Calculated properties

[r2SCAN] Cu2AuIn4 in R-3m: plasma frequency = 7.55 eV, rms Fermi velocity = 11.8 ×10⁵ m/s, resistivity times mean free path = 10.5 ×10⁻¹⁶ Ω m², lowest plasma frequency = 6.67 eV, highest plasma frequency = 7.95 eV, resistivity times mean free path along best axis = 9.51 ×10⁻¹⁶ Ω m²
[r2SCAN] HfZr2NiPd3As4 in Pm: plasma frequency = 1.02 eV, rms Fermi velocity = 2.72 ×10⁵ m/s, resistivity times mean free path = 138 ×10⁻¹⁶ Ω m², lowest plasma frequency = 0.78 eV, highest plasma frequency = 1.12 eV, resistivity times mean free path along best axis = 100 ×10⁻¹⁶ Ω m²
[r2SCAN] Fe4Ir5Ga in P4/mmm: plasma frequency = 1.60 eV, rms Fermi velocity = 2.41 ×10⁵ m/s, resistivity times mean free path = 55.1 ×10⁻¹⁶ Ω m², lowest plasma frequency = 0.97 eV, highest plasma frequency = 1.84 eV, resistivity times mean free path along best axis = 41.6 ×10⁻¹⁶ Ω m²
[r2SCAN] BaMgPd in P4/nmm: plasma frequency = 3.15 eV, rms Fermi velocity = 6.17 ×10⁵ m/s, resistivity times mean free path = 32.6 ×10⁻¹⁶ Ω m², lowest plasma frequency = 2.28 eV, highest plasma frequency = 3.50 eV, resistivity times mean free path along best axis = 27.7 ×10⁻¹⁶ Ω m²
[r2SCAN] La2ScPd2 in P4/mbm: plasma frequency = 2.73 eV, rms Fermi velocity = 2.49 ×10⁵ m/s, resistivity times mean free path = 18.7 ×10⁻¹⁶ Ω m², lowest plasma frequency = 2.44 eV, highest plasma frequency = 3.22 eV, resistivity times mean free path along best axis = 13.9 ×10⁻¹⁶ Ω m²
[r2SCAN] LaIr4B4 in P42/n: plasma frequency = 2.41 eV, rms Fermi velocity = 3.36 ×10⁵ m/s, resistivity times mean free path = 30.6 ×10⁻¹⁶ Ω m², lowest plasma frequency = 1.63 eV, highest plasma frequency = 3.49 eV, resistivity times mean free path along best axis = 16.3 ×10⁻¹⁶ Ω m²
[r2SCAN] MgHfPt6 in P4/mmm: plasma frequency = 4.46 eV, rms Fermi velocity = 4.19 ×10⁵ m/s, resistivity times mean free path = 11.7 ×10⁻¹⁶ Ω m², lowest plasma frequency = 3.97 eV, highest plasma frequency = 4.69 eV, resistivity times mean free path along best axis = 10.8 ×10⁻¹⁶ Ω m²
[r2SCAN] ZrTa14W in Cmmm: plasma frequency = 6.44 eV, rms Fermi velocity = 4.79 ×10⁵ m/s, resistivity times mean free path = 6.14 ×10⁻¹⁶ Ω m², lowest plasma frequency = 5.67 eV, highest plasma frequency = 7.41 eV, resistivity times mean free path along best axis = 4.73 ×10⁻¹⁶ Ω m²